Computed values

crystal	symmetry	system	method	result
Ag2Be2SnS5	P-3m1, trigonal	-	r²SCAN+rVV10	formation energy -0.5 eV atom⁻¹
Fe5PdSb4(11-2)	Cm, monoclinic	-	r2SCAN	E_surf 0.4 J m⁻²
V3Cu4	I4/mmm	-	r2SCAN	net magnetization 0.0 μ_B/atom
Na2HgSn	Cmcm	temperature: 300, doping: 20	scattering in proportion to the density of states in r²SCAN with spin-orbit coupling	S (n-type, 10²⁰ cm⁻³, 300 K, τ ∝ 1/DOS) -27 uV/K; p-type Seebeck coefficient S (10²⁰ cm⁻³, 300 K, DOS-proportional scattering) -23 uV/K